1. Ta6V7 (space group R-3m), (10-11) surface, 12.8 Å film: r2SCAN+SOC (remark: doubtful: it includes the strain energy of another functional's geometry) E$_{surf}$ 2.9 J/m^2